Calculated properties

Mg₂AlNb₆C₃ in Cm, monoclinic by PET-OMAD-S (machine-learned potential) → transverse wave speed c_T in a polycrystalline solid 3.678 km/s, Θ_D (elastic) 491.1 K
MgCdZn₂SeS₃ in Cm, monoclinic by MACE-MPA-0 (machine-learned potential) → transverse wave speed c_T in a polycrystalline solid 2.359 km/s, Θ_D (elastic) 275.6 K
YLu₃S₃O₄ in Amm2, orthorhombic by MACE-MPA-0 (machine-learned potential) → transverse wave speed c_T in a polycrystalline solid 2.296 km/s, Θ_D (elastic) 301.9 K
KLiCu2Cl4 in I222 by DFT (LDA) → transverse wave speed c_T in a polycrystalline solid 1.555 km/s, Θ_D (elastic) 188.6 K